Simulation summary

crystal & system & method & remark & result \\
\hline
In-Ga-Zn oxide (amorphous, 3:1:1 metal atomic ratio) & Ga atom (neighbours O at 1.84, 1.85 and 1.92 Å; nearest metal In at 2.98 Å; 1.63 Å from the defect) with the most spin in its sphere at an O vacancy with one H 2.9 Å away (charge 0; as H on metal; the missing O was bonded to 2 In, 1 Ga and 1 Zn; the metals nearest to the vacant site are Ga at 1.6 Å, In at 2.2 Å, In at 2.3 Å, Zn at 2.4 Å and Ga at 3.2 Å) & r²SCAN & a learned potential made the glass; the structure isn't a minimum in HSE06; it may ionize in a larger cell; this form is never the stable one in HSE06 & s contribution to the local spin moment in the PAW sphere 0.128 electrons; l = 1 projected spin population in the atom's PAW augmentation sphere 0.115 electrons; d-orbital spin population in the atom's PAW sphere 0.001 electrons \\
In-Ga-Zn oxide (amorphous, 2:3:1 metal atomic ratio) & O atom (neighbours Ga at 1.89 Å (which has 5 O), Zn at 2.11 Å (4 O), In at 2.11 Å (4 O), Zn at 2.13 Å (4 O); 3.5 Å from the defect) at an O vacancy holding one H (charge 0; as H on metal; the missing O was bonded to 1 In, 1 Ga and 1 Zn; nearest metals Ga at 1.9 Å, Zn at 2.0 Å, In at 2.1 Å, In at 3.2 Å and In at 3.2 Å) & r²SCAN & a learned potential made the glass; it may ionize in a larger cell; this form is never the stable one in HSE06 & s contribution to the local spin moment in the PAW sphere 0.004 electrons; l = 1 projected spin population in the atom's PAW augmentation sphere 0.046 electrons \\
amorphous GaZnO_x (Ga/Zn = 5/1) & O atom (neighbours Ga at 1.84 Å (which has 4 O), Ga at 1.85 Å (4 O), Ga at 1.92 Å (5 O); 2.44 Å from the defect) at interstitial H (charge 0; as unbonded H; nearest metals Zn at 2.4 Å, Ga at 2.6 Å, Ga at 2.7 Å, Ga at 2.7 Å and Ga at 2.8 Å) & HSE06 on r²SCAN geometries & a learned potential made the glass; this form is never the stable one in HSE06 & s contribution to the local spin moment in the PAW sphere 0.003 electrons; l = 1 projected spin population in the atom's PAW augmentation sphere 0.026 electrons \\
In-Ga-Zn oxide (amorphous, 1:3:6 metal atomic ratio) & Ga atom (neighbours O at 1.80, 1.83 and 1.84 Å; H at 1.74 Å; nearest metal Zn at 2.93 Å; 1.74 Å from the defect) at an O vacancy holding one H (charge 0; as H on metal; the missing O was bonded to 2 Ga and 2 Zn; nearest metals Zn at 2.0 Å, Zn at 2.1 Å, Ga at 2.1 Å, Ga at 2.3 Å and Zn at 3.1 Å) & LAK on r²SCAN geometries & a learned potential made the glass; this form is never the stable one in HSE06 & s contribution to the local spin moment in the PAW sphere 0.003 electrons; l = 1 projected spin population in the atom's PAW augmentation sphere 0.009 electrons; d-orbital spin population in the atom's PAW sphere 0.002 electrons \\
amorphous InZnO_x (In/Zn = 1/5) & O atom (neighbours Zn at 1.93 Å (which has 3 O), Zn at 2.01 Å (5 O), In at 2.03 Å (4 O); 2.36 Å from the defect) at an O vacancy with one H 3.3 Å away (charge 0; as H on metal; the missing O was bonded to 4 Zn; the metals nearest to the vacant site are In at 1.8 Å, Zn at 2.0 Å, Zn at 2.1 Å, In at 2.5 Å and Zn at 3.4 Å) & HSE06 on r²SCAN geometries & a learned potential made the glass; it may ionize in a larger cell; this form is never the stable one in HSE06 & s contribution to the local spin moment in the PAW sphere 0.002 electrons; l = 1 projected spin population in the atom's PAW augmentation sphere 0.077 electrons \\
amorphous InGaZnO4 of low density (5.24 g/cm³) & Ga atom (neighbours O at 1.79, 1.82 and 1.85 Å; H at 1.84 Å; nearest metal Ga at 3.29 Å; 1.83 Å from the defect) at an O vacancy holding one H (charge 0; as H on metal; the missing O was bonded to 2 Ga and 1 Zn; nearest metals Ga at 1.8 Å, Ga at 1.8 Å, In at 3.0 Å, Zn at 3.1 Å and Zn at 4.0 Å) & LAK on r²SCAN geometries & a learned potential made the glass; this form is never the stable one in HSE06 & s contribution to the local spin moment in the PAW sphere 0.000 electrons; l = 1 projected spin population in the atom's PAW augmentation sphere 0.006 electrons; d-orbital spin population in the atom's PAW sphere 0.000 electrons \\
amorphous InZnO_x (In/Zn = 2/1) & H atom (neighbours In at 1.81 Å (which has 4 O), In at 2.02 Å (3 O); nearest O at 2.45 and 2.69 Å) at an O vacancy with one H 2.7 Å away (charge 0; as H on metal; the missing O was bonded to 3 In; the metals nearest to the vacant site are In at 1.7 Å, Zn at 2.4 Å, In at 2.5 Å, Zn at 2.5 Å and Zn at 3.2 Å) & HSE06 on r²SCAN geometries & a learned potential made the glass; the structure isn't a minimum in HSE06; it may ionize in a larger cell; this form is never the stable one in HSE06 & s contribution to the local spin moment in the PAW sphere 0.046 electrons \\
amorphous In-Ga-Zn oxide (In:Ga:Zn = 2:1:3) & O atom (neighbours Zn at 1.85 Å (which has 3 O), Zn at 1.92 Å (4 O), In at 2.09 Å (5 O); 2.56 Å from the defect) at an O vacancy with one H 3.0 Å away (charge 0; as H on metal; the missing O was bonded to 2 In and 2 Zn; the metals nearest to the vacant site are In at 1.8 Å, Zn at 2.1 Å, Zn at 2.1 Å, Zn at 2.5 Å and Zn at 3.4 Å) & LAK on r²SCAN geometries & a learned potential made the glass; the structure isn't a minimum in HSE06; this form is never the stable one in HSE06 & s contribution to the local spin moment in the PAW sphere 0.005 electrons; l = 1 projected spin population in the atom's PAW augmentation sphere 0.042 electrons \\
amorphous In-Ga oxide (In:Ga = 1:2) & O atom (neighbours Ga at 1.91 Å (which has 4 O), Ga at 1.92 Å (3 O), In at 2.24 Å (6 O); H at 2.28 Å; 1.93 Å from the defect) at an O vacancy with one H 3.7 Å away (charge 0; as H on metal; the missing O was bonded to 3 Ga; the metals nearest to the vacant site are Ga at 1.7 Å, In at 2.2 Å, In at 2.3 Å, In at 3.0 Å and Ga at 3.4 Å) & LAK on r²SCAN geometries & a learned potential made the glass; this form is never the stable one in HSE06 & s contribution to the local spin moment in the PAW sphere 0.009 electrons; l = 1 projected spin population in the atom's PAW augmentation sphere 0.065 electrons \\
In-Ga-Zn oxide (amorphous, 2:1:1 metal atomic ratio) & In atom (neighbours O at 2.04, 2.10, 2.13, 2.16 and 2.23 Å; nearest metal In at 3.04 Å; 4.28 Å from the defect) at an O vacancy (charge +1; the missing O was bonded to 2 In, 1 Ga and 1 Zn; nearest metals Ga at 2.2 Å, Zn at 2.2 Å, In at 2.4 Å, In at 2.7 Å and In at 3.2 Å) & HSE06 on r²SCAN geometries & a learned potential made the glass; this form is never the stable one in HSE06 & s contribution to the local spin moment in the PAW sphere 0.002 electrons; l = 1 projected spin population in the atom's PAW augmentation sphere 0.000 electrons; d-orbital spin population in the atom's PAW sphere 0.000 electrons \\
amorphous GaZnO_x (Ga/Zn = 1/2) & Zn atom (neighbours O at 1.90, 2.00, 2.05 and 2.16 Å; nearest metal Zn at 2.78 Å; 5.09 Å from the defect) at an O vacancy holding one H (charge 0; as H on metal; the missing O was bonded to 1 Ga and 3 Zn; nearest metals Ga at 2.0 Å, Zn at 2.0 Å, Zn at 2.3 Å, Zn at 2.4 Å and Ga at 3.6 Å) & HSE06 on r²SCAN geometries & a learned potential made the glass; this form is never the stable one in HSE06 & s contribution to the local spin moment in the PAW sphere 0.002 electrons; l = 1 projected spin population in the atom's PAW augmentation sphere 0.001 electrons; d-orbital spin population in the atom's PAW sphere 0.000 electrons \\
amorphous InGaO_x (In/Ga = 1/5) & O atom (neighbours Ga at 1.85 Å (which has 4 O), Ga at 1.88 Å (3 O), Ga at 1.90 Å (5 O); 2.54 Å from the defect) at an O vacancy holding one H (charge 0; as H on metal; the missing O was bonded to 4 Ga; nearest metals Ga at 1.9 Å, Ga at 2.1 Å, Ga at 2.5 Å, Ga at 2.5 Å and Ga at 2.6 Å) & r²SCAN & a learned potential made the glass; it may ionize in a larger cell; this form is never the stable one in HSE06 & s contribution to the local spin moment in the PAW sphere 0.009 electrons; l = 1 projected spin population in the atom's PAW augmentation sphere 0.035 electrons \\
amorphous GaZnO_x (Ga/Zn = 2/1) & O atom (neighbours Ga at 1.83 Å (which has 4 O), Ga at 1.83 Å (3 O), Zn at 1.97 Å (4 O); 2.88 Å from the defect) at an O vacancy (charge +1; the missing O was bonded to 2 Ga and 1 Zn; nearest metals Ga at 1.9 Å, Zn at 2.5 Å, Zn at 2.9 Å, Ga at 3.2 Å and Ga at 3.5 Å) & LAK on r²SCAN geometries & a learned potential made the glass; this form is never the stable one in HSE06 & s contribution to the local spin moment in the PAW sphere 0.008 electrons; l = 1 projected spin population in the atom's PAW augmentation sphere 0.073 electrons \\
amorphous Ga2O3 & Ga atom (neighbours O at 1.82, 1.84, 1.87 and 1.87 Å; nearest metal Ga at 3.09 Å; 4.13 Å from the defect) at an O vacancy holding one H (charge 0; as H on metal; the missing O was bonded to 3 Ga; nearest metals Ga at 1.7 Å, Ga at 2.5 Å, Ga at 2.7 Å, Ga at 3.2 Å and Ga at 3.7 Å) & HSE06 on r²SCAN geometries & a learned potential made the glass; this form is never the stable one in HSE06 & s contribution to the local spin moment in the PAW sphere 0.004 electrons; l = 1 projected spin population in the atom's PAW augmentation sphere 0.003 electrons; d-orbital spin population in the atom's PAW sphere 0.001 electrons \\